r2SCAN with a full core hole run on low-density amorphous InGaZnO4 (5.24 g/cm³), O atom (neighbours Ga at 1.75 Å (which has 3 O), Zn at 1.98 Å (5 O), Zn at 2.01 Å (4 O); 3.06 Å from the defect) at an O vacancy (charge +2; the missing O was bonded to 2 Ga and 1 Zn; nearest metals Ga at 2.3 Å, Ga at 2.8 Å, Zn at 3.4 Å and In at 4.0 Å), 1 eV broadening, energy scale calibrated to ZnO's measured peak (remark: such values missed their lab check; a learned potential made the glass) finished: O K-edge XANES onset energy at σ = 0.25 Mb = 530.27 eV, centroid energy of the O K-edge absorption spectrum between 528 and 548 eV = 538.38 eV, O K-edge XAS peak position (1st of 4 peaks) = 530.8 eV, O K-edge photoabsorption peak location (no. 2 of 4) = 534.1 eV, hν at O K-edge XAS peak 3 of 4 = 536.5 eV, E_peak (O K-edge XAS, peak 4 of 4) = 539.0 eV
r2SCAN with a full core hole run on a-InGaO (In:Ga = 2:1), O atom (neighbours Ga at 1.95 Å (which has 6 O), Ga at 1.96 Å (5 O), In at 2.14 Å (6 O), Ga at 2.27 Å (5 O)), defect-free, quenched sample 2, 1 eV broadening, energy scale calibrated to ZnO's measured peak (remark: such values missed their lab check; a learned potential made the glass) finished: O K-edge XANES onset energy at σ = 0.25 Mb = 531.93 eV, centroid energy of the O K-edge absorption spectrum between 528 and 548 eV = 538.91 eV, O K-edge XAS peak position (1st of 2 peaks) = 534.8 eV, O K-edge photoabsorption peak location (no. 2 of 2) = 540.6 eV